Computed values

| Formula | Space group | System | Method | Remark | Result |
|---|---|---|---|---|---|
| Al1 Ir2 Zr1 | P4/mmm, tetragonal | - | r2SCAN meta-GGA | - | volumetric mass density 13.22 g/cm^3; cohesive energy per atom 6.83 eV atom⁻¹; N(E_F) 0.279 per eV per atom |
| Mg1 Mn2 P2 | P-3m1, trigonal | interstitial H atom | r2SCAN meta-GGA | - | E_b of one added H atom -0.83 eV; change in cell volume induced by one extra hydrogen atom 1.0 Å³; difference in total cell magnetic moment (with minus without one interstitial H atom) 1 Bohr magnetons |
| Al8 Ru5 | I4/mmm, tetragonal | - | r2SCAN meta-GGA | - | volumetric mass density 6.79 g/cm^3; energy above the lowest-energy combination of other phases 2 meV per atom; cohesive energy per atom 5.40 eV atom⁻¹; N(E_F) 0.19 per eV per atom |
| Ru5 Sc2 Si1 Y1 | R-3m, rhombohedral | - | r2SCAN meta-GGA | - | formation energy -0.51 eV atom⁻¹ |
| LiCuZnSnS4 | I-4 | (100) surface | r2SCAN+rVV10 | - | γ_surf 0.93 J m⁻² |
| Be1 Hg1 Te4 Zn2 | P-4m2, tetragonal | interstitial H atom | r2SCAN+rVV10, against HSE06's band edges | - | donor transition level below the conduction band minimum 1.11 eV; acceptor energy level E_A measured from the top of the valence band 0.66 eV; energy separation between the deepest defect level and the nearest band edge 0.66 eV; E_f(H_i⁺, E_F = E_VBM) 1.23 eV |
| Cs6 F2 O4 Te1 W1 | F-43m, cubic | - | r2SCAN+rVV10 | - | shear elastic modulus 11 GPa; Young's modulus E 28 GPa |
| Cs1 Pt2 Sn1 | Pmmn, orthorhombic | - | r2SCAN meta-GGA | - | atomic volume 30.0 Å³/atom |
| Cu2 In2 S5 Zn1 | Cm, monoclinic | - | the study of doping limits (r2SCAN, against HSE06's band edges) | - | n-type pinning energy below the CBM 0.20 eV; p-type doping limit above the VBM 0.12 eV |
| Ba1 O4 Ru1 | I41/amd, tetragonal | - | r2SCAN meta-GGA | - | average surface energy of the equilibrium crystal shape 0.33 J m⁻²; area fraction of the dominant facet family in the Wulff shape 67 %; degree of flatness of the equilibrium particle shape 1; Wulff shape elongation 1.78; sphericity of the equilibrium crystal shape 0.84; 5 nm particle formation energy -1.722 eV atom⁻¹ |
| FeSi22O44(PO4) | P1 | - | PBE0 | - | theoretical band gap 5.70 eV |
| As2 Ga2 Sc1 Te2 | P-3m1, trigonal | (0001) facet | r2SCAN+rVV10 | - | γ_surf 0.13 J m⁻² |
| In25 Na1 Ni12 Zn2 | P2, monoclinic | - | r2SCAN meta-GGA | - | formation energy -0.14 eV atom⁻¹ |
| Cu1 Li2 O4 P1 | Pmn21, orthorhombic | - | HSE06 hybrid DFT | - | atomic volume 10.2 Å³/atom |
| Br1 N47 W24 | P1, triclinic | - | r2SCAN meta-GGA | - | volumetric mass density 5.87 g/cm^3; energy above the lowest-energy combination of other phases 197 meV per atom; cohesive energy per atom 6.08 eV atom⁻¹ |
| defect chalcopyrite zinc aluminum selenide | - | (100) facet | r2SCAN+rVV10 | - | ionization potential (IP) 6.11 eV |
| SrAl2C2 | P63/mmc | - | r2SCAN meta-GGA | - | volumetric mass density 3.91 g/cm^3; energy above the lowest-energy combination of other phases -1 meV per atom; cohesive energy per atom 5.06 eV atom⁻¹ |
| Cd1 Li1 Rh1 Sn1 | F-43m, cubic | (111) facet | RPBE | on the Cd side of (111), next to Rh | RPBE energy of H2 fragments coadsorbed on neighboring sites -0.13 eV |
| Ca5Mg4V6O24 | I4122 | - | r2SCAN+U+rVV10 | - | shear elastic modulus 57 GPa; Young's modulus E 144 GPa |
| B5 K1 Si1 | P4mm, tetragonal | - | r2SCAN+rVV10 | - | atomic volume 12.4 Å³/atom |
| Ni3 Rh1 | Pm-3m, cubic | - | r2SCAN meta-GGA | - | maximum magnetic moment on an individual atom 0.97 Bohr magnetons; saturation magnetization 0.89 T; abs(P(E_F)) 75 %; energy of the lowest non-ferromagnetic order relative to the ferromagnetic state 76 meV per magnetic atom |
| Al1 Nb1 Sb1 | P4/nmm, tetragonal | - | r2SCAN meta-GGA | - | shear elastic modulus 71 GPa; Young's modulus E 178 GPa |
| Gd2 O5 Se2 Ti2 | I4/mmm, tetragonal | - | r2SCAN meta-GGA | - | formation energy -3.08 eV atom⁻¹ |
| Ca4SnS5 | C2/m | interstitial H | the study of a defect (r2SCAN, against HSE06's band edges) | - | E_form (mid-gap Fermi level, growth conditions favoring the defect) 1.88 eV |